DFT results

MoP (P3m1), potassium at the molybdenum position, 1 in 18 by DFT-LDA -> average DOS within approximately ±0.4 eV of the Fermi level 0.412 states/eV per atom
MnP-type PtSi, silver at the platinum position, 1 in 16 by DFT-LDA -> average DOS within approximately ±0.4 eV of the Fermi level 0.270 states/eV per atom
Ba2InO6Re (Fm-3m), cadmium at the indium position, 1 in 4 by r2SCAN meta-GGA -> average DOS within approximately ±0.4 eV of the Fermi level 0.295 states/eV per atom, spin polarisation in the vicinity of the Fermi level 99.35 %, total spin moment per cell 7 μ_B, maximum site-projected spin moment 1.619 μ_B
Mg4Sc5Al (P4/mmm) by mBEEF -> average DOS within approximately ±0.4 eV of the Fermi level 0.840 states/eV per atom
CaCo3Ga2 (P6/mmm) by r2SCAN meta-GGA -> average DOS within approximately ±0.4 eV of the Fermi level 0.645 states/eV per atom, spin polarisation in the vicinity of the Fermi level -44.82 %, maximum site-projected spin moment 1.694 μ_B
SnS (Amm2) by HSE06 hybrid DFT -> average DOS within approximately ±0.4 eV of the Fermi level 0.034 states/eV per atom
Se8SnV2Zr (P2/m), tantalum at the vanadium position (site 1 of 2), 1 in 4 by rVV10 -> average DOS within approximately ±0.4 eV of the Fermi level 0.529 states/eV per atom, spin polarisation in the vicinity of the Fermi level 49.99 %, total spin moment per cell 3.623 μ_B, maximum site-projected spin moment 1.640 μ_B
Ti2Si2MoC5 (R3m), neutral Ti-on-Si antisite (site 2 of 2), 40-atom cell by HSE12 -> average DOS within approximately ±0.4 eV of the Fermi level 0.161 states/eV per atom
GeMn6Si (P4/mmm), neutral germanium-on-manganese antisite (next to 8 Mn and 4 Si), 32-atom cell by r²SCAN+rVV10 -> average DOS within approximately ±0.4 eV of the Fermi level 0.632 states/eV per atom, spin polarisation in the vicinity of the Fermi level -33.42 %, total spin moment per cell 59.72 μ_B, maximum site-projected spin moment 3.423 μ_B
GeSe (P63/mmc) by HSE12s -> average DOS within approximately ±0.4 eV of the Fermi level 0.120 states/eV per atom
Ti3TaNb2GeSi2 (Amm2) by LDA (VWN) -> average DOS within approximately ±0.4 eV of the Fermi level 0.783 states/eV per atom
Hf2InN (P63/mmc), tungsten at the hafnium position, 1 in 16 by r²SCAN+SOC -> average DOS within approximately ±0.4 eV of the Fermi level 0.341 states/eV per atom
Ge3NbTa4Ti (R3) by DFT (PBEsol) -> average DOS within approximately ±0.4 eV of the Fermi level 0.565 states/eV per atom, maximum zone-centre phonon frequency ω_max of the modelled cell 279.2 1/cm
AlCu2InNi2Ti2 (P-4m2), tungsten at the titanium position (14-fold site), 1 in 8 by r2SCAN meta-GGA -> average DOS within approximately ±0.4 eV of the Fermi level 0.405 states/eV per atom
Al4MoNi2Ti (Pmm2) by AM05 -> average DOS within approximately ±0.4 eV of the Fermi level 0.678 states/eV per atom
Sc3Ir2CoSn3 (P-62m), Nb substituting for Sc, 1 in 9 by vdW-DF-C09 (remark: doubtful) -> average DOS within approximately ±0.4 eV of the Fermi level 0.515 states/eV per atom, total spin moment per cell 0.001 μ_B, maximum site-projected spin moment 0.001 μ_B
AlC2Nb4P (P-6m2) by rMS-RPBEl -> average DOS within approximately ±0.4 eV of the Fermi level 0.369 states/eV per atom
Ti6C2O (P42/mnm), B substituting for C, 25% B by AM05 -> average DOS within approximately ±0.4 eV of the Fermi level 0.627 states/eV per atom
Ba3AlSn2O9 (P-3m1) by HSE06 hybrid DFT -> average DOS within approximately ±0.4 eV of the Fermi level 0.513 states/eV per atom
CCo2NiSc (P4/mmm) by HSE06 hybrid DFT -> average DOS within approximately ±0.4 eV of the Fermi level 0.295 states/eV per atom
CInYb3 (Pm-3m) by DFT (PBEsol) -> average DOS within approximately ±0.4 eV of the Fermi level 5.235 states/eV per atom
TiV2MoN4 (P3m1), Sb substituting for Mo, 1 in 4 by r2SCAN meta-GGA -> average DOS within approximately ±0.4 eV of the Fermi level 0.422 states/eV per atom
L12 Ni3Sn (Pm-3m), beryllium at the nickel position, 1 in 24 by HSE06 hybrid DFT -> average DOS within approximately ±0.4 eV of the Fermi level 0.270 states/eV per atom
Al3Ca2Pt4Si (P-4m2), tin at the aluminum position (5-fold site), 1 in 12 by DFT-LDA -> average DOS within approximately ±0.4 eV of the Fermi level 0.486 states/eV per atom